Simulation summary

When tetragonal Zn4NiCuGa2 (P4/mmm) is calculated with LDA (remark: doubtful), the density of states within about 0.2 eV of the Fermi level is 0.303 states/eV per atom.
When orthorhombic GaAl3P4 (Pmm2) (+1.5% biaxial strain in the (100) plane) is calculated with GAM, the calculated smallest direct gap is 2.096 eV.
When tetragonal Ga2Se2Te (I4_1md) (+1.5% biaxial strain in the (001) plane) is calculated with HSE06 (remark: doubtful), the hole mass (harmonic mean over directions) is 0.534 m_e.
We ran rVV10 on SnPt2S3Se3 (P3m1) and found that its formation energy is -0.4 eV per atom.